Simulation summary

HSE06 hybrid DFT run on ordered Ta0.5Nb0.5Mo (Fm-3m, No. 225) (remark: doubtful: it includes the strain energy of another functional's geometry) finished: formation enthalpy = -0.17 eV/atom
HSE06 hybrid DFT run on alpha-CdSO4, P = 2 GPa finished: calculated smallest direct gap = 5.697 eV
PET-OMAD-S (machine-learned potential) run on Y6P3TeS2 (C2/m, No. 12) (remark: without LO-TO splitting) finished: highest optical phonon frequency at Γ = 357 1/cm
DFT-LDA run on In5Al3As4Sb4 (R3m) (remark: doubtful: it includes the strain energy of another functional's geometry) finished: formation enthalpy = -0.18 eV/atom